Simulation summary

With HSEsol, we obtain for a Hf atom occupying a La lattice site in KLaTi2O6 [P4/mmm] (site fraction 1/4) (remark: doubtful) a net spin moment of the cell of 0.000 μB and a largest spin moment on one atom of 0.000 μB.
With LDA, we obtain for a thin (111)-oriented layer of Au (thickness ≈ 12 Å, Fe substituted for the outermost Au) a mean distance to the nearest neighbour of 2.665 Å, a height between the outermost atoms of 8.778 Å and a distance from a replaced site to the nearest atom of the rest of the film of 2.615 Å.